Computed values

* gaseous LaCl2(SMe), name: dichloro(methanethiolato)lanthanum: ωB97M-V//ωB97X-D3(BJ) cation relaxation energy (E_rearranged − E_neutral geometry) -0.86 eV, energy of the relaxed anion relative to the anion at the neutral geometry -0.10 eV
* gaseous WOBr2, name: dibromooxotungsten: ωB97M-V//ωB97X-D3(BJ) (remark: a ground state's spin is unsure) energy change of the cation on relaxation from the neutral geometry -0.25 eV, energy of the relaxed anion relative to the anion at the neutral geometry -0.05 eV
* gaseous GaCl2(NEt2), name: dichloro(diethylamido)gallium: ωB97M-V//ωB97X-D3(BJ) energy change of the cation on relaxation from the neutral geometry -0.45 eV
* gaseous Co(PF3)3, name: tris(trifluorophosphine)cobalt: ωB97M-V//ωB97X-D3(BJ) energy change of the cation on relaxation from the neutral geometry -1.09 eV, energy of the relaxed anion relative to the anion at the neutral geometry -0.80 eV
* gaseous Mo(EtCp)(CO)2, name: dicarbonyl(ethylcyclopentadienyl)molybdenum: ωB97M-V//ωB97X-D3(BJ) (remark: a ground state's spin is unsure; spin-contaminated) cation relaxation energy (E_rearranged − E_neutral geometry) -0.41 eV
* gaseous Mg(NH2), name: amidomagnesium: ωB97M-V//ωB97X-D3(BJ) energy change of the cation on relaxation from the neutral geometry -0.06 eV, energy of the relaxed anion relative to the anion at the neutral geometry -0.04 eV
* gaseous ZrCp(NH2)3, name: triamido(cyclopentadienyl)zirconium: ωB97M-V//ωB97X-D3(BJ) energy change of the cation on relaxation from the neutral geometry -0.76 eV
* gaseous Ga(SiCl3)Cl2, name: dichloro(trichlorosilyl)gallium: ωB97M-V//ωB97X-D3(BJ) energy change of the cation on relaxation from the neutral geometry -0.77 eV, energy of the relaxed anion relative to the anion at the neutral geometry -1.15 eV
* gaseous Si(NCO), name: (isocyanato)silicon: ωB97M-V//ωB97X-D3(BJ) energy change of the cation on relaxation from the neutral geometry -0.21 eV, energy of the relaxed anion relative to the anion at the neutral geometry -0.15 eV
* gaseous SrMe, name: methylstrontium: ωB97M-V//ωB97X-D3(BJ) energy change of the cation on relaxation from the neutral geometry -0.04 eV, energy of the relaxed anion relative to the anion at the neutral geometry -0.02 eV
* gaseous SnMe3(OSiH3), name: trimethyl(siloxo)tin: ωB97M-V//ωB97X-D3(BJ) energy change of the cation on relaxation from the neutral geometry -0.77 eV
* gaseous Y(MeCp)2, name: bis(methylcyclopentadienyl)yttrium: ωB97M-V//ωB97X-D3(BJ) energy change of the cation on relaxation from the neutral geometry -0.04 eV
* gaseous GaH(NMe3), name: hydrido(trimethylamine)gallium: ωB97M-V//ωB97X-D3(BJ) energy change of the cation on relaxation from the neutral geometry -0.41 eV
* gaseous TiCl3(OiPr), name: trichloro(isopropoxo)titanium: ωB97M-V//ωB97X-D3(BJ) (remark: the ion is at best metastable) energy change of the cation on relaxation from the neutral geometry -0.78 eV
* gaseous PMe2(NHtBu), name: (tert-butylamino)dimethylphosphine: ωB97M-V//ωB97X-D3(BJ) energy change of the cation on relaxation from the neutral geometry -1.22 eV
* gaseous SeO2F2, name: difluorodioxoselenium: ωB97M-V//ωB97X-D3(BJ) energy change of the cation on relaxation from the neutral geometry -0.56 eV, energy of the relaxed anion relative to the anion at the neutral geometry -1.98 eV
* gaseous W(PF3)3, name: tris(trifluorophosphine)tungsten: ωB97M-V//ωB97X-D3(BJ) energy change of the cation on relaxation from the neutral geometry -0.68 eV, energy of the relaxed anion relative to the anion at the neutral geometry -0.16 eV
* gaseous GeBr2, name: dibromogermylene: ωB97M-V//ωB97X-D3(BJ) energy change of the cation on relaxation from the neutral geometry -0.30 eV, energy of the relaxed anion relative to the anion at the neutral geometry -0.25 eV
* gaseous α-terpinene, name: 1-isopropyl-4-methyl-1,3-cyclohexadiene: ωB97M-V//ωB97X-D3(BJ) energy change of the cation on relaxation from the neutral geometry -0.25 eV
* gaseous GaHFCl, name: chlorofluorohydridogallium: ωB97M-V//ωB97X-D3(BJ) energy change of the cation on relaxation from the neutral geometry -0.55 eV
* gaseous IrCp, name: (cyclopentadienyl)iridium: ωB97M-V//ωB97X-D3(BJ) energy change of the cation on relaxation from the neutral geometry -0.23 eV, energy of the relaxed anion relative to the anion at the neutral geometry -0.12 eV
* gaseous SiMe2(OMe), name: methoxodimethylsilicon: ωB97M-V//ωB97X-D3(BJ) energy change of the cation on relaxation from the neutral geometry -1.25 eV, energy of the relaxed anion relative to the anion at the neutral geometry -0.60 eV
* gaseous Ti(OEt)4, name: tetraethoxotitanium: ωB97M-V//ωB97X-D3(BJ) energy change of the cation on relaxation from the neutral geometry -0.87 eV
* gaseous Ru(C6H6)(cod), name: (benzene)(1,5-cyclooctadiene)ruthenium: ωB97M-V//ωB97X-D3(BJ) energy change of the cation on relaxation from the neutral geometry -0.71 eV